{"formula": "Si0.5Ge0.5(100), with OH on each dimer's Si and H on its Ge, on alternate sides of the row", "case": "W atom (in F5W; bonded to 5 F, and to O of the surface) of the adsorbed product of the step O-H* + WF6 → O-WF5* + HF, coverage 0.82 per nm²", "xc": "r2SCAN on r2SCAN+rVV10 geometries", "remark": "one random arrangement of the alloy; the product may have lower forms", "Bader charge of W (ground state) [e]": 3.31}
{"formula": "titanium aluminum nitride (TiAlN2)", "sg": "I4_1/amd", "case": "I bound to the Ti vacancy", "xc": "r2SCAN+rVV10 on rescaled r2SCAN geometries", "remark": "not checked against measurements; the small cell strains the interstitial, raising its energy; the lone vacancy reconstructs, with one Al atom moved from its own site to a site of Ti", "log10 of the vacancies per host atom needed to trap half of the I (100 °C)": -58.3, "log10 of the vacancies per host atom needed to trap half of the I (400 °C)": -32.3, "log10 of the vacancies per host atom needed to trap half of the I (800 °C)": -20.2}
{"formula": "a (001) superlattice of rock-salt MgO and ZnO", "case": "2 and 1 cation planes in turn, stress-free, space group I4/mmm, pseudocubic axes a ≤ b, single domain at 0 K and fixed strain", "xc": "PBEsol", "remark": "not checked against measurements; r2SCAN+rVV10 misses the rise in permittivity seen in real (Be,Mg)O films", "permittivity between fields of ±1 MV/cm (normal to the layers)": 13.3, "polarization induced by 1 MV/cm (normal to the layers) [μC/cm²]": 1.09, "energy density stored at 1 MV/cm (normal to the layers) [J/cm³]": 0.55}
{"formula": "wurtzite gallium mononitride", "case": "tin–vacancy defect pair (SnGa–VGa), net charge 0, S = 1 spin state, roughly Cs-symmetric", "xc": "DD-PBE0 on HSE06 geometries", "net spin on all the Ga atoms [electrons]": -0.02, "net spin on all the N atoms [electrons]": 2.02, "net spin on all the Sn atoms [electrons]": 0.00}
{"formula": "atomic Si on the N-terminated ε-TaN(10-11) surface", "case": "1.2 × 10¹⁴ Si atoms/cm², lowest-energy position", "xc": "rev-vdW-DF2", "height of Si above the clean surface's top atoms [Å]": 0.99, "distance from Si to the nearest Ta [Å]": 2.60, "distance from Si to the nearest N [Å]": 2.94, "Bader charge of Si [e]": -0.61}
{"formula": "the reaction SiH3N(CH3)2* → N(CH3)2* + SiH3* on Si-terminated CoSi2(111) precovered with 6.3 CH2CHCH2 per nm²", "case": "1.12 nm² cell", "xc": "optB88-vdW//rev-vdW-DF2", "remark": "the same calculation in rev-vdW-DF2 missed its lab check on clean surfaces' barriers; the surface itself rearranges; the barrier may be too high, as the path starts above the reactants' lowest state; the layer rearranges into a higher form than its reference, and a lower one may exist; the search may have missed a lower arrangement of the layer; the barrier may be too low, as DFT didn't follow the whole path; a lower path may have been missed", "activation barrier from the adsorbed reactant [eV]": 6.96}
{"formula": "pristine β-Si3N4(0001)", "case": "O atom (bonded to H and C, and to Si of the surface; donating an H bond to O) of intact adsorbed hexafluoroacetylacetone (enol), at a coverage of 0.67/nm²", "xc": "r2SCAN ΔSCF on r2SCAN+rVV10 geometries", "remark": "its lab check passed, but had no case like this; the surface is metastable, as it has a lower form; at best metastable, as a reacted form is lower", "core-level O 1s binding energy (from the vacuum level of the adsorbate-free surface, calibrated to one measured line) [eV]": 540.05}
{"formula": "reaction Co(iPr-amd)* + O* → Co* + CH3CH(CH3)NC(CH3)(O)NCH(CH3)CH3* on Co(0001)", "case": "iPr-amd: N,N'-diisopropylacetamidinate", "xc": "harmonic transition-state theory on r2SCAN+rVV10//rev-vdW-DF2", "remark": "the same calculation in rev-vdW-DF2 missed its lab check on barriers; its magnetic state may differ from rev-vdW-DF2's; the path's real top is probably higher; only an estimate, as no saddle converged", "log10 of the forward rate constant in s⁻¹ (200 °C, per site at unit coverages)": -8.8, "log10 of the forward rate constant in s⁻¹ (300 °C, per site at unit coverages)": -5.2, "log10 of the forward rate constant in s⁻¹ (400 °C, per site at unit coverages)": -2.7, "log10 of the backward rate constant in s⁻¹ (300 °C, per site at unit coverages)": 4.5}